Calculated properties

With r²SCAN+rVV10, we obtain for Sn3Ta2NbSe3S3 (P63) an E_f of -0.7 eV/atom. Calculations on Re₂W₂Ta₄O₂₃ (R32, no. 155) with r²SCAN+rVV10 yield an E_f of -2.4 eV/atom. With r2SCAN, we obtain for Nb₄C₃ (Pm3̄m, no. 221) an E_f of -0.5 eV/atom. With r²SCAN+U, we obtain for V₄AlMg₄LiO₁₀ (P2₁/m, no. 11) an E_f of -2.7 eV/atom. With r²SCAN+rVV10, we obtain for SnAl₃Ir₄Cs (P4/nmm, no. 129) an E_f of -0.7 eV/atom. Calculations on Cu₃Rb₂O₄ (C2/m, no. 12) with r²SCAN+U+rVV10 yield an E_f of -1.0 eV/atom. With r²SCAN+rVV10, we obtain for CsAg2VSeS3 (Pna21) an E_f of -0.8 eV/atom. With HSE06+D3, we obtain for SnRbBr₃ (Pnma, no. 62) an E_f of -1.3 eV/atom. With r²SCANh, we obtain for AlCaSi₂ (P3̄m1, no. 164) an E_f of -0.4 eV/atom. Calculations on SnPb₃Te₄ (P4/mmm, no. 123) with r²SCAN+rVV10 yield an E_f of -0.4 eV/atom. With r2SCAN, we obtain for Co₈TlLi₇C₃₂O₃₂ (R3m, no. 160) an E_f of -0.8 eV/atom. With r²SCAN+rVV10, we obtain for Nb₃HfSe₂ (P2₁/m, no. 11) an E_f of -0.7 eV/atom. Calculations on ZnNiCe (P6̄2m, no. 189) with r2SCAN yield an E_f of -0.4 eV/atom. With r2SCAN, we obtain for Na2TaW5N8 (P-6m2) an E_f of -0.7 eV/atom. Calculations on BeS (Cc, no. 9) with r2SCAN yield an E_f of -1.1 eV/atom. In experiments on BeS (F-43m), the formation enthalpy is -55.8 kcal/mol, or -1.21 eV/atom (298 K). With r2SCAN, we obtain for Ta₃C₂ (P6₃mc, no. 186) an E_f of -0.7 eV/atom.